Calculated properties

crystal & space group & functional & result \\
\hline
BaN & C2/m, no. 12 & r2SCAN+rVV10 & plasma frequency 2.58 eV; square root of the mean-square Fermi velocity 3.35 ×10⁵ m/s; figure of merit ρ0λ 26.3 ×10⁻¹⁶ Ω m²; min. plasma freq. 1.07 eV; maximum plasma frequency 3.66 eV; resistivity scaling figure of merit ρλ for the best axis 13.2 ×10⁻¹⁶ Ω m² \\
IrPdB & Fdd2, no. 43 & r2SCAN meta-GGA & B NQCC (absolute value) 0.821 MHz; highest NQR transition frequency for B 0.474 MHz \\